{"compound": "InGaZnO4 in the amorphous state", "system": "Ga atom (bonded to 4 O; 3.82 Å from the defect) at an O vacancy (charge +2; the missing O was bonded to 2 Ga and 1 Zn; nearest metals Zn at 1.9 Å, Ga at 2.1 Å, Ga at 2.7 Å, In at 3.6 Å and Ga at 3.8 Å)", "method": "HSE06 on r2SCAN geometries", "remark": "such values missed their lab check; a learned potential made the glass; includes a lasting rearrangement of the glass", "gallium-71 quadrupolar coupling C_Q [MHz]": -15.1}